DFT results

CuNi₂Pb (space group I4/mmm, tetragonal) by LDA -> bulk modulus 174 GPa
AlAs₄Ga₂In (space group Amm2, orthorhombic), -3% uniaxial deformation along [100] by r²SCAN-L -> volume 23.9 Å³/atom
LaYV2O8 (space group I-4), -1% biaxial strain in the (100) plane by r²SCAN (remark: without LO-TO splitting) -> highest zone-center phonon 853 cm-1
S₂SeSn₄Te (space group P4mm, tetragonal) by LAK -> volume 30.9 Å³/atom
Al₄Cu₂Rh (space group Cmmm, orthorhombic) by sX-LDA -> theoretical band gap 0.00 eV
Al5P2As3 (space group I-4m2) by DD-r²SCANH -> theoretical smallest direct gap 2.509 eV
CoFeSi₂Sr (space group F222, orthorhombic) by r²SCAN -> volume 16.7 Å³/atom
LaOPZn (space group R-3m, rhombohedral) by r²SCAN+D3(BJ) -> formation energy -2.11 eV/atom